DFT results

When monoclinic Mg₃W₂B₁₀ (C2/m, #12) is calculated with GGA-PBE, the mass per unit volume is 6.77 g/cm^3, the cohesive energy of the solid is 5.84 eV/atom and the DOS at the Fermi level is 0.16 per eV per atom.
We ran RPBE against the same mixture on orthorhombic LiAlC (Pnma, #62) (compare: mixture) and found that its RPBE reaction energy for formation from the competing phases is 19 meV/atom.
When tetragonal TlCuMnSe₂ (I4̄m2, #119) is calculated with r²SCAN, the enthalpy of formation is -0.60 eV/atom.
We ran r²SCAN on orthorhombic V₃FeB₂ (Pmm2, #25) and found that its average volume per atom is 10.2 Å³ per atom.